{"formula": "InTi4SiC2", "sg": "P-6m2", "xc": "PBEsol", "elastic constant C33 [GPa]": 296.5, "elastic constant C44 [GPa]": 117.6, "Poisson's ratio (Voigt–Reuss–Hill average)": 0.204, "longitudinal sound velocity vl (polycrystalline) [km s⁻¹]": 7.523, "shear sound speed (polycrystalline) [km s⁻¹]": 4.589, "Debye temperature derived from elastic moduli [K]": 631.8}